Calculated properties

m-HfO<sub>2</sub>, defect pair of Nb replacing Hf and In replacing Hf, charge +1, spin 1/2, about C1 symmetry, nucleus: Hf with 7 O at 2.04 to 2.23 Å, 2.23 Å from the atom with the most spin | DD-PBE0 on HSE06 geometries (remark: the isotropic part lacks core polarization) | isotropic hyperfine coupling constant of ¹⁷⁷Hf: -14.2 MHz | ¹⁷⁷Hf anisotropic hyperfine parameter b (A∥ = a + 2b): -0.68 MHz
HfZrO4 (Pc), Si on Hf's site next to a vacancy of O, polar orthorhombic phase, Hf and Zr in alternate (001) planes, charge -1, spin 1/2, on the O site with 2 Hf and 1 Zr at a mean 2.11 Å, about C1 symmetry, nucleus: Hf with 6 O at 2.01 to 2.28 Å, 3.29 Å from the atom with the most spin | HSE06 hybrid DFT (remark: the isotropic part lacks core polarization) | isotropic hyperfine coupling constant of ¹⁷⁷Hf: 25.0 MHz | ¹⁷⁷Hf anisotropic hyperfine parameter b (A∥ = a + 2b): 3.00 MHz